Simulation summary

Sr2Pt2GaAl (C2/c), neutral Ga-site vacancy (VGa), 24-atom cell, from the pure elements by PET-OMat-S (machine-learned potential) => formation energy 1.28 eV